compound; system; method; remark; 0 K thermochemical threshold energy [eV]
electron-impact dissociative attachment of InBrI gas forming InI and Br⁻; -; ωB97M-V//ωB97X-D3(BJ); not checked against measurements; -1.74
the gas-phase dissociative electron attachment e⁻ + MePO3H2 → CH3P(O)OH⁻ + OH; parent molecule: methylphosphonic acid; CCSD(T)//ωB97X-D3(BJ); not checked against measurements; 3.29
the gas-phase dissociative electron attachment e⁻ + CF3OH → CF3⁻ + OH; parent molecule: trifluoromethanol; ωB97M-V//ωB97X-D3(BJ); not checked against measurements; 3.07
gas-phase dissociative electron attachment e⁻ + TaO(OMe)3 → Ta(OMe)3 + O⁻; -; B2GP-PLYP-D3(BJ)//ωB97X-D3(BJ); not checked against measurements; 6.60